Computed values

Crystal  Symmetry  System  Functional  Remark  Result
WCo4Al (10-10)  P-3m1  8.0 Å slab  r2SCAN+rVV10  -  density of states within about 0.2 eV of the Fermi energy 0.849 states/eV per atom; spin polarization ratio near the Fermi energy -31.82 %; maximum atom-resolved spin moment 1.965 μB
Ta5WAl2C4  P-3m1  neutral B interstitial, 48-atom cell  N12  -  density of states within about 0.4 eV of the Fermi energy 0.339 states/eV per atom
K4Na2AsBi  P-6m2  point defect Se_Bi, 1 out of 4  PBEsol+SOC  doubtful  cell spin magnetic moment 0.245 μB; maximum atom-resolved spin moment 0.004 μB
Pd3NiSe4  P42/m  point defect Ni_i (q = 0), 32-atom supercell, referenced to the pure elements  DFT-HSE06  doubtful: it includes the strain energy of another functional's geometry  ΔE_f 1.11 eV